Task: estimate the r²SCAN result for dizinc titanate (C2/m).
Answer: mean distance from the Ti site to its 6 nearest neighbours 1.982 Å

Task: estimate the r²SCAN result for TiSi3O8 (C2/m).
Answer: mean distance from the Ti site to its 6 nearest neighbours 1.928 Å

Task: estimate the r²SCAN result for SrTiP2O8 (C2/m).
Answer: mean distance from the Ti site to its 6 nearest neighbours 1.943 Å

Task: estimate the r²SCAN result for TiSnS3Se (C2/m).
Answer: mean distance from the Ti site to its 6 nearest neighbours 2.497 Å

Task: estimate the r²SCAN result for TiGe3O8 (C2/m).
Answer: mean distance from the Ti site to its 6 nearest neighbours 1.947 Å

Task: estimate the r²SCAN+rVV10 result for Ti3WSSe7 (Pm).
Answer: mean distance from the Ti site to its 6 nearest neighbours 2.542 Å

Task: estimate the r²SCAN+rVV10 result for TiSeTe (C2/m).
Answer: mean distance from the Ti site to its 6 nearest neighbours 2.659 Å

Q: What does r²SCAN give for Ti4PAsBi2 (P2/m)?
A: The mean distance from the Ti site to its 6 nearest neighbours is 2.720 Å.

Task: estimate the rVV10 result for ZrTi2S2Se4 (C2).
Answer: mean distance from the Ti site to its 6 nearest neighbours 2.554 Å

Q: What does r²SCAN+D3(BJ) give for Ti2S3Se (C2/m)?
A: The mean distance from the Ti site to its 6 nearest neighbours is 2.448 Å.

Q: What does HSE06 give for Mg2TiO4 (C2/m)?
A: The mean distance from the Ti site to its 6 nearest neighbours is 1.985 Å.

Q: What does r²SCAN+rVV10 give for TiPtS2Se2 (C2/m)?
A: The mean distance from the Ti site to its 6 nearest neighbours is 2.512 Å.